[SOGGA] Hf1 Pt3 Se8, point defect Fe_Pt (site 2 of 2) in a sheet, 1 in 9 (remark: doubtful: the moment doesn't fit the electron count, so bands are partly filled on this k-mesh): net spin moment of the cell = 1.695 μB, largest spin moment on one atom = 1.407 μB
[LDA] Bi4Ta2O11 (P-1), Ru substituting for Ta (site 2 of 2), 1 in 4: net spin moment of the cell = 3 μB, largest spin moment on one atom = 1.692 μB
[HSE06] Cr1 Ir3 La2 P4 (P-4m2), neutral point defect V_La, 30-atom cell (remark: not the ground state; doubtful): net spin moment of the cell = 8.262 μB
[r2SCAN] rubidium tetrachloroaurate (C2/c), point defect Cd_Au, 1 in 6: net spin moment of the cell = 1 μB, largest spin moment on one atom = 0.195 μB
[rMS-RPBEl] Sr2MnGe2OS6 (P-421m), Cl substituting for O, 1 in 4 (remark: not the ground state): net spin moment of the cell = 19 μB, largest spin moment on one atom = 4.299 μB
[PBEsol] Ga4BAs3Sb2 (R3m), neutral As vacancy (site 1 of 3), 40-atom cell (remark: doubtful: the moment doesn't fit the electron count, so bands are partly filled on this k-mesh): net spin moment of the cell = 0.556 μB, largest spin moment on one atom = 0.075 μB
[r2SCAN] CaTi2O4-type magnesium aluminate, vanadium on the Mg site, 1 in 10: net spin moment of the cell = 3 μB, largest spin moment on one atom = 2.341 μB
[r2SCAN+D3(BJ)] CdO (R3m), Cu substituting for Cd (site 2 of 3), 1 in 21: net spin moment of the cell = 1.074 μB, largest spin moment on one atom = 0.693 μB
[r2SCAN] Ba2 O9 V3 (P2_1), point defect Se_O (site 9 of 9), 1 in 18: net spin moment of the cell = 2 μB, largest spin moment on one atom = 0.774 μB
[PBEsol] Cu2CdSiS4 (Pmn21), Gd substituting for Cd, 1 in 4 (remark: doubtful): net spin moment of the cell = 7.137 μB, largest spin moment on one atom = 6.729 μB
[r2SCAN] Hg2 Mg1 Te4 Zn1 (R3m), point defect Bi_Te (next to 3 Hg and 1 Zn), 1 in 16 (remark: doubtful: the moment doesn't fit the electron count, so bands are partly filled on this k-mesh): net spin moment of the cell = 0.556 μB, largest spin moment on one atom = 0.107 μB
[r2SCAN+D4] CsC2N2I3 (Pmmn), O substituting for N, 1 in 8: net spin moment of the cell = 1 μB, largest spin moment on one atom = 0.428 μB
[DD-r2SCANH] Br4 K1 Pd1 Rb1 (Pmmm), neutral point defect V_K, 28-atom cell: net spin moment of the cell = 1 μB, largest spin moment on one atom = 0.123 μB
[MS0] Co1 I2 O6 (P2_1), point defect P_O (site 1 of 6), 1 in 24: net spin moment of the cell = 13 μB, largest spin moment on one atom = 2.708 μB
[BLYP] O3 Sb1 Tl1 (R-3), point defect Cl_O, 1 in 18: net spin moment of the cell = 1 μB, largest spin moment on one atom = 0.281 μB
[r2SCAN] double perovskite MgLa2GeO6, point defect In_Ge, 1 in 4: net spin moment of the cell = 1 μB, largest spin moment on one atom = 0.069 μB
[PBEsol] Cl5 Cu1 Li4 (R3m), point defect Mg_Li (site 3 of 4), 1 in 16 (remark: doubtful: the moment doesn't fit the electron count, so bands are partly filled on this k-mesh): net spin moment of the cell = 0.556 μB, largest spin moment on one atom = 0.043 μB
[r2SCAN] S10 Sn3 Zr2 (P-3m1), point defect Bi_Sn (site 2 of 2), 1 in 9 (remark: doubtful): net spin moment of the cell = 0.125 μB, largest spin moment on one atom = 0.014 μB
[HSE06] trilayer nickelate La438, point defect Co_Ni (site 2 of 2), 1 in 6: net spin moment of the cell = 7 μB, largest spin moment on one atom = 2.591 μB
[PBEsol+SOC] Cs2LiMnH6 (P-3), neutral He interstitial, 30-atom cell: net spin moment of the cell = 6 μB, largest spin moment on one atom = 2.051 μB, largest orbital moment on one atom, in size = 0.015 μB
[PBEsol] orthorhombic ZnSiN2 (Pna21), Fe substituting for Si, 25% Fe: net spin moment of the cell = 4 μB, largest spin moment on one atom = 2.912 μB
[r2SCAN] strontium aluminum niobate (Fm-3m), point defect Ru_Nb, 1 in 4: net spin moment of the cell = 3.001 μB
[r2SCAN] Li2CdSiS4 (I-4), V substituting for Si, 1 in 4: net spin moment of the cell = 1 μB, largest spin moment on one atom = 0.938 μB
[HSEsol] rock-salt MgSe (Fm-3m), Cr substituting for Mg, 1 in 16: net spin moment of the cell = 4 μB, largest spin moment on one atom = 3.750 μB